{"compound": "amorphous In-Ga oxide (In:Ga = 2:1)", "system": "Ga atom (neighbours O at 1.95, 1.95, 1.97, 1.97 and 2.08 Å; H at 1.74 Å; nearest metal In at 2.78 Å; 1.74 Å from the defect) at an O vacancy holding one H (charge -1; as H on metal; the missing O was bonded to 2 In and 1 Ga; nearest metals Ga at 1.8 Å, In at 2.0 Å, In at 2.4 Å, In at 3.4 Å and In at 3.5 Å)", "method": "LAK ΔSCF on r2SCAN geometries", "remark": "not checked against measurements; a learned potential made the glass; it may ionize in a larger cell; metals trap two of the electrons, and in HSE06 such forms are almost never as stable as charge +1; includes a lasting rearrangement of the glass; without the cell's charged background, about 0.2 eV higher per unit of positive charge", "Ga 2p chemical shift in binding energy, referenced to the average of all Ga sites in the defect-free film [eV]": -0.31}